First-principles data

The (001) surface of TiGeSi in C2/c (6.5 Å film) was studied in vdW-DF2 (remark: doubtful: it includes the strain energy of another functional's geometry), where its surface energy per unit area equals 1.2 J/m2. Within DFT (LDA), rhombohedral AgCoO2 (11-20) in R-3m (8.5 Å thick film) (remark: doubtful: it includes the strain energy of another functional's geometry) is found to have a surface energy per unit area of 1.8 J/m2. orthorhombic PdNiGeSi (010) in Pmc2_1 (6.1 Å thick film) was studied in PET-OMat-S (machine-learned potential), where its surface energy per unit area equals 1.3 J/m2. Within DFT-PBE, tetragonal TaTe4 (110) in P4/mcc (9.4 Å thick film) is found to have a surface energy per unit area of 0.1 J/m2.